Computed values

With GGA-PBEsol, we obtain for Ta$_{3}$NiS$_{6}$ (space group P6$_{3}$22) a D(E) averaged from about 0.4 eV below to about 0.4 eV above E$_{F}$ of 0.509 states/eV per atom, a spin polarisation near the Fermi level of 0.32 % and a largest atomic spin magnetic moment of 0.678 Bohr magnetons.
With vdW-DF-C09, we obtain for a neutral Ir monovacancy ($\mathrm{V_{Ir}}$) in LaIr$_{3}$Zn$_{2}$ (space group P6/mmm) (36-atom cell) a D(E) averaged from about 0.4 eV below to about 0.4 eV above E$_{F}$ of 0.738 states/eV per atom.
Calculations on Ca4Cu6AlInSn8 (space group I-42m) with r²SCAN yield a D(E) averaged from about 0.4 eV below to about 0.4 eV above E$_{F}$ of 0.252 states/eV per atom and an enthalpy of mixing ΔH$_{mix}$ from the P$\bar{4}$m2 end members Ca$_{2}$Cu$_{3}$AlSn$_{4}$ and Ca$_{2}$Cu$_{3}$InSn$_{4}$ of -1.237 meV/atom.
Calculations on Ba4PtPdBr2 (space group P2/m) with r²SCAN yield a D(E) averaged from about 0.4 eV below to about 0.4 eV above E$_{F}$ of 0.527 states/eV per atom.